Relaxed structures from a DFT study of Nb on Ga's site in GaAl3P4 (P-43m)

They can include metastable forms and reference structures, such as a clean host or a free molecule. Learned potentials proposed many of the starting structures, and made any amorphous part.

A periodic cell (Al18Ga5NbP24, charge -2, net moment 4 μB), relaxed in HSE06:
48
Lattice="-5.4726 -5.4726 5.4726 -5.4726 5.4726 5.4726 -5.4726 0 -10.9453" pbc="T T T"
P -9.578 -1.373 -6.837
P -6.846 1.361 -6.85
Al -8.215 -2.757 -5.472
Ga -5.466 0.012 -5.499
Al -8.211 2.753 -5.496
P -6.838 -1.352 -4.128
P -9.575 1.379 -4.114
P -9.507 -4.07 -4.038
Al -8.22 0.004 -2.755
Al -10.937 -2.749 -2.748
Al -5.492 -2.724 -2.737
Al -13.66 -0.011 -2.739
Al -2.74 0.012 -2.749
Al -10.952 2.747 -2.739
P -9.586 -1.353 -1.366
P -4.103 -1.372 -1.387
P -12.296 1.355 -1.361
P -6.843 1.384 -1.395
P -9.561 4.1 -1.374
P -6.834 -4.098 -1.347
Al -8.202 -2.71 -0.002
Ga -10.943 0.002 0.019
Ga -5.472 0.006 -0.027
Al -8.21 2.732 -0.003
P -9.578 -4.095 1.339
P -12.312 -1.374 1.377
P -6.822 -1.351 1.363
P -9.572 1.38 1.39
P -4.119 1.362 1.353
P -6.853 4.097 1.364
P -1.453 -1.419 1.453
Al -5.471 -2.752 2.744
Al -10.925 -2.725 2.725
Al -13.675 0.013 2.738
Al -8.192 0.005 2.749
Al -2.757 -0.006 2.734
Al -5.461 2.751 2.737
P -6.905 -4.07 4.027
P -9.578 -1.355 4.115
P -6.84 1.383 4.11
Al -8.198 -2.752 5.46
Ga -10.946 0.008 5.491
Ga -5.471 -0.019 5.468
Al -8.213 2.749 5.487
Nb -5.483 5.45 5.481
P -6.831 -1.372 6.83
P -9.569 1.356 6.844
P -9.503 -1.4 9.499

A periodic cell (Al18Ga5NbP24, charge +2), relaxed in DD-RSH-CAM:
48
Lattice="-5.4726 -5.4726 5.4726 -5.4726 5.4726 5.4726 -5.4726 0 -10.9453" pbc="T T T"
P -6.841 1.374 -6.835
Nb -10.948 -5.452 -5.468
Al -8.161 -2.695 -5.517
Ga -5.467 -0.003 -5.457
Al -8.177 2.712 -5.419
P -9.557 -4.078 -4.085
P -6.839 -1.376 -4.094
P -9.567 1.359 -4.1
Al -2.777 -0.043 -2.778
Al -10.983 -2.693 -2.695
Al -8.198 -0.006 -2.734
Al -10.882 2.711 -2.705
Al -5.477 2.725 -2.732
P -6.84 -4.091 -1.381
P -9.554 -1.377 -1.374
P -4.116 -1.369 -1.375
P -12.305 1.373 -1.376
P -6.85 1.37 -1.376
P -9.568 4.109 -1.361
Al -8.207 -2.75 -0.003
Ga -10.918 -0.002 -0.002
Ga -5.494 -0.002 -0.007
Al -8.207 2.726 -0.004
P -9.574 -4.091 1.373
P -12.298 -1.367 1.367
P -6.858 -1.377 1.366
P -9.564 1.371 1.369
P -4.112 1.374 1.37
P -6.846 4.11 1.354
Al -5.432 -2.694 2.689
Al -8.216 -0.007 2.725
Al -10.939 2.725 2.723
Al -5.533 2.712 2.698
Al -13.637 -0.043 2.77
Al -2.768 0.053 2.768
P -6.856 -4.082 4.081
P -9.575 -1.377 4.085
P -4.098 -1.368 4.097
P -6.847 1.359 4.092
P -4.104 4.098 4.096
Ga -10.946 -0.004 5.448
Al -8.239 2.709 5.413
Al -8.253 -2.695 5.51
Ga -5.471 0.012 5.468
P -6.845 -1.364 6.843
P -9.576 1.372 6.832
P -6.848 4.089 6.849
Al -8.175 0.053 8.172

A periodic cell (Al18Ga5NbP24, charge +1, net moment 1 μB), relaxed in DD-RSH-CAM:
48
Lattice="-5.4726 -5.4726 5.4726 -5.4726 5.4726 5.4726 -5.4726 0 -10.9453" pbc="T T T"
P -6.82 1.358 -6.855
P -9.555 4.042 -6.859
Al -8.157 -2.697 -5.507
Ga -5.445 0 -5.475
Al -8.171 2.701 -5.456
P -9.536 -4.041 -4.097
P -6.822 -1.361 -4.107
P -9.559 1.357 -4.106
Al -2.748 -0.022 -2.76
Al -10.956 -2.703 -2.714
Al -8.193 -0.004 -2.741
Al -10.904 2.706 -2.72
Al -5.469 2.733 -2.74
P -6.844 -4.09 -1.391
P -9.556 -1.366 -1.374
P -4.099 -1.377 -1.383
P -12.307 1.363 -1.377
P -6.838 1.373 -1.383
P -9.559 4.101 -1.38
Al -8.202 -2.74 -0.011
Ga -10.927 -0.002 -0.003
Ga -5.474 -0.002 -0.02
Al -8.2 2.731 -0.011
P -9.56 -4.09 1.369
P -12.303 -1.376 1.361
P -6.846 -1.367 1.351
P -9.563 1.374 1.361
P -4.096 1.365 1.356
P -6.844 4.103 1.358
Al -5.448 -2.704 2.692
Al -13.655 -0.022 2.738
Al -8.209 -0.004 2.718
Al -2.739 0.021 2.738
Al -10.935 2.732 2.717
Al -5.5 2.708 2.699
P -6.866 -4.043 4.077
P -9.58 -1.362 4.083
P -4.088 -1.369 4.085
P -6.845 1.358 4.085
Ga -10.957 -0.002 5.45
Al -8.235 2.698 5.435
Nb -5.469 -5.462 5.469
Al -8.244 -2.696 5.485
Ga -5.466 0.004 5.461
P -6.843 -1.365 6.84
P -9.586 1.355 6.835
P -6.856 4.037 6.844
Al -8.193 0.021 8.188

A periodic cell (Al18Ga5NbP24, net moment 2 μB), relaxed in DD-RSH-CAM:
48
Lattice="-5.4726 -5.4726 5.4726 -5.4726 5.4726 5.4726 -5.4726 0 -10.9453" pbc="T T T"
P -6.833 1.363 -6.858
Al -8.184 -2.711 -5.475
Ga -5.46 0.002 -5.486
Al -8.189 2.716 -5.476
P -9.519 -4.048 -4.053
P -6.826 -1.357 -4.101
P -9.57 1.372 -4.103
Al -13.662 -0.001 -2.754
Al -2.754 0.001 -2.76
Al -10.941 -2.711 -2.721
Al -8.206 0.004 -2.743
Al -10.941 2.716 -2.72
P -6.837 -4.091 -1.364
P -9.567 -1.354 -1.363
P -4.095 -1.376 -1.38
P -12.318 1.362 -1.361
P -6.845 1.375 -1.38
P -9.564 4.096 -1.377
Al -8.207 -2.729 -0.003
Ga -10.944 0.001 0.012
Ga -5.469 0.002 -0.02
Al -8.207 2.734 -0.003
P -9.578 -4.091 1.357
P -12.319 -1.375 1.373
P -6.846 -1.354 1.355
P -9.569 1.375 1.374
P -4.097 1.363 1.356
P -6.85 4.097 1.37
Al -10.948 -2.735 2.732
Al -5.474 -2.712 2.714
Al -8.207 0.004 2.735
Al -2.755 -0.002 2.748
Al -10.941 2.738 2.733
Al -5.475 2.718 2.714
Al -13.66 0.001 2.754
P -6.896 -4.049 4.047
P -9.587 -1.358 4.093
P -4.107 -1.373 4.106
P -6.844 1.372 4.097
P -4.055 4.05 4.053
Nb -5.473 -5.464 5.472
Al -8.23 -2.711 5.468
Ga -10.953 0.001 5.477
Ga -5.471 0.003 5.469
Al -8.226 2.714 5.47
P -6.836 -1.372 6.834
P -9.583 1.362 6.852
P -6.891 4.047 6.889

A periodic cell (Al18Ga5NbP24, charge -1, net moment 3 μB), relaxed in DD-RSH-CAM:
48
Lattice="-5.4726 -5.4726 5.4726 -5.4726 5.4726 5.4726 -5.4726 0 -10.9453" pbc="T T T"
P -6.829 1.359 -6.867
P -9.583 -1.369 -6.832
Al -8.202 -2.733 -5.473
Ga -5.458 0.007 -5.493
Al -8.182 2.722 -5.496
P -9.521 -4.062 -4.076
P -6.83 -1.352 -4.114
P -9.568 1.388 -4.109
Al -10.932 -2.738 -2.754
Al -8.209 0.01 -2.752
Al -5.474 -2.724 -2.745
Al -13.657 0.001 -2.747
Al -2.749 0.025 -2.744
Al -10.954 2.722 -2.724
P -6.835 -4.085 -1.363
P -14.96 -1.416 -1.445
P -9.571 -1.357 -1.374
P -4.099 -1.373 -1.382
P -12.311 1.36 -1.357
P -6.845 1.38 -1.383
P -9.559 4.1 -1.387
Al -8.204 -2.714 -0.004
Ga -10.941 -0.002 0.009
Ga -5.472 0.003 -0.016
Al -8.207 2.742 -0.004
P -9.576 -4.083 1.353
P -12.316 -1.374 1.375
P -6.837 -1.357 1.366
P -9.568 1.378 1.374
P -4.104 1.367 1.354
P -6.856 4.101 1.378
P -1.474 -1.439 1.455
Al -10.94 -2.725 2.734
Al -5.476 -2.739 2.746
Al -13.664 0.025 2.737
Al -8.201 0.009 2.741
Al -2.762 0.004 2.743
Al -5.46 2.73 2.725
P -6.887 -4.063 4.065
P -9.581 -1.354 4.101
P -6.848 1.388 4.103
Al -8.21 -2.732 5.462
Ga -10.954 0.001 5.482
Ga -5.472 0 5.469
Al -8.241 2.716 5.486
Nb -5.487 5.412 5.486
P -6.831 -1.368 6.827
P -9.588 1.352 6.86

A periodic cell (Al18Ga5NbP24, charge -2, net moment 4 μB), relaxed in DD-RSH-CAM:
48
Lattice="-5.4726 -5.4726 5.4726 -5.4726 5.4726 5.4726 -5.4726 0 -10.9453" pbc="T T T"
P -6.848 1.364 -6.86
Al -8.211 -2.75 -5.469
Ga -5.472 0.012 -5.497
Al -8.205 2.75 -5.494
P -6.836 -1.357 -4.114
P -9.575 1.389 -4.111
P -9.504 -4.067 -4.038
Al -8.217 0.011 -2.758
Al -2.743 0.014 -2.751
Al -10.93 -2.744 -2.742
Al -5.48 -2.727 -2.739
Al -13.656 -0.017 -2.745
Al -10.955 2.746 -2.736
P -6.83 -4.09 -1.353
P -9.568 -1.354 -1.369
P -4.099 -1.371 -1.387
P -12.308 1.357 -1.365
P -6.847 1.38 -1.387
P -9.562 4.098 -1.375
Al -8.203 -2.719 0
Ga -10.944 -0.001 0.01
Ga -5.468 0.006 -0.017
Al -8.208 2.737 -0.003
P -9.585 -4.089 1.347
P -12.316 -1.371 1.38
P -6.837 -1.352 1.363
P -9.569 1.379 1.379
P -4.105 1.364 1.361
P -6.854 4.098 1.369
P -1.455 -1.42 1.451
Al -10.938 -2.727 2.729
Al -5.476 -2.749 2.735
Al -13.673 0.013 2.744
Al -8.194 0.013 2.747
Al -2.76 -0.014 2.741
Al -5.46 2.75 2.735
P -6.905 -4.067 4.026
P -9.577 -1.357 4.1
P -4.111 -1.385 4.108
P -6.842 1.389 4.107
Al -8.204 -2.748 5.456
Ga -10.944 0.006 5.486
Ga -5.471 -0.017 5.469
Al -8.218 2.746 5.487
Nb -5.481 5.451 5.48
P -6.83 -1.385 6.829
P -9.568 1.355 6.851
P -9.498 -1.404 9.498
